formula & space group & theory & remark & energy of mixing from AuAlS2 and AuAlSe2 in the P2/c structure [meV/atom] \\
\hline
AuAlSeS & P2, #3 & mBEEF & doubtful: it includes the strain energy of another functional's geometry & 10.60 \\